Calculated properties

We ran r2SCAN on orthorhombic Sr2Mg3S5 in #63 and found that its calculated density is 2.99 g cm⁻³, its energy above the convex hull of competing phases is 87 meV atom⁻¹ and its cohesive energy of the solid is 4.25 eV atom⁻¹.